| Compound | Space group | Case | Method | Result |
|---|---|---|---|---|
| orthorhombic Ca4MgS5 | Immm, no. 71 | - | r2SCAN meta-GGA | E_f -2.3 eV/atom |
| NiSbAs | Pmn21 | - | r2SCAN meta-GGA | cell length a 3.733 Å; cell length b 4.938 Å; unit-cell edge length c 6.054 Å; mass per unit volume 7.600 g/cm³; average nearest-neighbor distance 2.420 Å |
| rhombohedral LiScSn2O6 | R3, no. 146 | - | rigid-ion Morse (force field) | atomic volume 12 Å³ per atom |
| orthorhombic YSc2InN4 | Cmmm, no. 65 | -0.5% equibiaxial strain in (001) | r2SCAN meta-GGA | cell length a 6.486 Å; cell length b 9.332 Å; unit-cell edge length c 3.309 Å; mass per unit volume 5.797 g/cm³; average nearest-neighbor distance 2.312 Å; shortest Sc–neighbor distance in the first coordination shell 2.317 Å |